DFT results

formula  space group  system  functional  substitutional energy [eV]
Rh3 Zn1  I4/mmm  lithium incorporated on the zinc sublattice (LiZn), substituted fraction x = 1/8  DFT (PBEsol)  0.56